First-principles data

Ca1 Nb2 O6 Sr1 in P4/mmm by GGA-PBEsol → unit-cell edge length a 4.001 Å, cell parameter along the c axis 8.000 Å, density 5.309 g/cm3, nearest-neighbor distance averaged over all atoms 2.160 Å
As2 Ni1 Sn1 in R3m, +2% [11-20] uniaxial strain by GGA-PBE → unit-cell edge length a 3.978 Å, cell parameter along the c axis 20.36 Å, density 5.756 g/cm3, nearest-neighbor distance averaged over all atoms 2.410 Å, distance from nickel to the closest atom in its first coordination shell 2.315 Å, maximum distance from Ni to its first-shell neighbors 2.361 Å
Al3 As5 In3 P1 in Cm, -3% [001] uniaxial strain by GGA-PBEsol → unit-cell edge length a 18.23 Å, length of lattice vector b 4.142 Å, cell parameter along the c axis 8.011 Å, density 4.676 g/cm3, nearest-neighbor distance averaged over all atoms 2.474 Å, distance from indium to the closest atom in its first coordination shell 2.561 Å
Pd1 Pt1 Se3 Te1 in Pc, +3% biaxial strain parallel to (001) by rev-vdW-DF2 → unit-cell edge length a 7.714 Å, length of lattice vector b 6.143 Å, cell parameter along the c axis 6.032 Å, density 7.739 g/cm3, nearest-neighbor distance averaged over all atoms 2.489 Å, distance from tellurium to the closest atom in its first coordination shell 2.584 Å